DFT results

formula  space group  case  theory  remark  result
tetragonal BaAl4Si3  P4/mmm  on the lattice of BaMg4Si3  r²SCAN+D3(BJ)  -  density of states within about 0.2 eV of the Fermi level 0.327 states/eV per atom
tetragonal W2AuAl5  P4/mmm  at 15 GPa  DFT (LDA)  -  density of states within about 0.2 eV of the Fermi level 0.203 states/eV per atom
cubic SnAs  Fm-3m  on the lattice of SnP  vdW-DF-C09  -  density of states within about 0.2 eV of the Fermi level 0.278 states/eV per atom; mean Fermi velocity 16.24 10⁵ m/s
antiperovskite Sc3BIn  -  -  DFT-PBE  -  density of states within about 0.2 eV of the Fermi level 0.957 states/eV per atom
trigonal Be2NbScSi2  P-3m1  at 4 GPa  DFT (LDA)  -  density of states within about 0.2 eV of the Fermi level 0.183 states/eV per atom
orthorhombic YbScSb4  Amm2  -  DFT-PBE  doubtful  density of states within about 0.2 eV of the Fermi level 0.579 states/eV per atom
trigonal NbWS2Se2  P3m1  -  rev-vdW-DF2  -  density of states within about 0.2 eV of the Fermi level 0.476 states/eV per atom
orthorhombic Ta3Nb2N5  Amm2  +1% biaxial strain in the (001) plane  DFT (r2SCAN)  -  density of states within about 0.2 eV of the Fermi level 0.036 states/eV per atom; energy relative to the unstrained cell 5.230 meV/atom; mean in-plane stress, positive in tension 7.620 GPa
cubic NiCl2  Fm-3m  -  LDA (VWN)  doubtful  density of states within about 0.2 eV of the Fermi level 0.768 states/eV per atom; spin polarisation near the Fermi level -95.99 %
orthorhombic AuO2  Fmmm  started as Fmmm (form 1)  DFT (LDA)  -  density of states within about 0.2 eV of the Fermi level 0.806 states/eV per atom; mean Fermi velocity 2.396 10⁵ m/s
cubic InAlO3  Pm-3m  -  AM05  -  density of states within about 0.2 eV of the Fermi level 0.257 states/eV per atom
hexagonal W2AlC  P63/mmc  on the lattice of V2AlC  DFT (r2SCAN)  -  density of states within about 0.2 eV of the Fermi level 0.468 states/eV per atom
rhombohedral Pt3Cu3Al2  R-3m  -  DFT (LDA)  -  density of states within about 0.2 eV of the Fermi level 0.320 states/eV per atom
tetragonal Ca2TaPbO6  P4/mmm  at 2.5 GPa  DFT (LDA)  -  density of states within about 0.2 eV of the Fermi level 0.058 states/eV per atom
Fe2STe  -  sheet  BLYP  -  density of states within about 0.2 eV of the Fermi level 0.784 states/eV per atom
cubic AgCu2Bi  F-43m  -  DFT-PBEsol  -  density of states within about 0.2 eV of the Fermi level 0.363 states/eV per atom; mean Fermi velocity 7.596 10⁵ m/s
Zr3CN  R3c  +1.2% biaxial strain in the (0001) plane  DFT-PBEsol  -  density of states within about 0.2 eV of the Fermi level 0.791 states/eV per atom
trigonal Al2B2N3P  P3m1  -  rVV10  -  density of states within about 0.2 eV of the Fermi level 0.230 states/eV per atom
monoclinic W2MoSi6  C2/m  -4.5% biaxial strain in the (001) plane  DFT (LDA)  -  density of states within about 0.2 eV of the Fermi level 0.119 states/eV per atom
B2 NiAl  -  at 8 GPa  PBE+D2  -  density of states within about 0.2 eV of the Fermi level 0.394 states/eV per atom; mean Fermi velocity 7.580 10⁵ m/s
LaB6  Pm-3m  at 7.5 GPa  DFT (LDA)  -  density of states within about 0.2 eV of the Fermi level 0.123 states/eV per atom
orthorhombic LiIrAu  Imma  -3.6% uniaxial strain along [100]  BLYP  -  density of states within about 0.2 eV of the Fermi level 0.346 states/eV per atom
TaMoCo6  P-6m2  -0.75% biaxial strain in the (0001) plane  DFT (r2SCAN)  -  density of states within about 0.2 eV of the Fermi level 0.890 states/eV per atom; energy relative to the unstrained cell 2.337 meV/atom; mean in-plane stress, positive in tension -4.500 GPa
orthorhombic ZnB4Ge  Pmmm  -  DFT (LDA)  -  density of states within about 0.2 eV of the Fermi level 0.205 states/eV per atom
hcp Cu  -  +2.4% biaxial strain in the (11-20) plane, other dimensions held  DFT-PBE  -  density of states within about 0.2 eV of the Fermi level 0.336 states/eV per atom; mean Fermi velocity 9.494 10⁵ m/s; mean in-plane stress, positive in tension 6.395 GPa
tetragonal BiNb2Ge2Sb  P4mm  -0.8% biaxial strain in the (100) plane  DFT-PBEsol  -  density of states within about 0.2 eV of the Fermi level 0.281 states/eV per atom; energy relative to the unstrained cell 2.057 meV/atom; mean in-plane stress, positive in tension -1.982 GPa
FePt2Ni  P-6m2  -  DFT (r2SCAN)  -  density of states within about 0.2 eV of the Fermi level 0.712 states/eV per atom; mean Fermi velocity 4.593 10⁵ m/s; spin polarisation near the Fermi level -53.53 %; largest spin moment on one atom 3.104 μB
Na2MgCd  P63/mmc  +3% uniaxial strain along [1-100]  DFT (LDA)  -  density of states within about 0.2 eV of the Fermi level 0.488 states/eV per atom; energy relative to the unstrained cell 1.802 meV/atom; uniaxial stress, positive in tension 0.700 GPa
tetragonal Ba2MnFeO6  P4/mmm  +3% biaxial strain in the (001) plane  DFT (LDA)  -  density of states within about 0.2 eV of the Fermi level 0.415 states/eV per atom; spin polarisation near the Fermi level 52.16 %; largest spin moment on one atom 2.741 μB
orthorhombic Ga2OTeI2  Pmm2  on the lattice of Cr2OTeI2  rev-vdW-DF2  -  density of states within about 0.2 eV of the Fermi level 0.337 states/eV per atom
tetragonal Na4Cd2CS2  P4/mmm  -  DFT (r2SCAN)  -  density of states within about 0.2 eV of the Fermi level 0.397 states/eV per atom
rhombohedral SiC  R3m  at 3 GPa  DFT-PBE  -  density of states within about 0.2 eV of the Fermi level 0.148 states/eV per atom